| Crystal | Space group | Theory | Unscreened free-carrier plasma energy ħω_p [eV] | Lowest unscreened intraband plasma energy over electric-field directions [eV] | Energy of the lowest plasmon mode [eV] | Absorptance averaged over the solar spectrum in the opaque limit [%] | Luminous transmittance T<sub>lum</sub> for a 10 nm thin film [%] | Width of the hyperbolic frequency range [eV] |
|---|---|---|---|---|---|---|---|---|
| Ba<sub>5</sub>In<sub>2</sub>Al<sub>3</sub>Sn | P-6m2 | r²SCAN | 2.22 | 1.98 | 9.91 | 50 | 29 | 0.00 |